With OFR2, we obtain for hcp Er (remark: 4f moments left out) a spin magnetic moment of Er of 0.00 μB. Experimentally, Er (P63/mmc) has an ordered moment of 9 μB (hcp, for Er, neutron diffraction).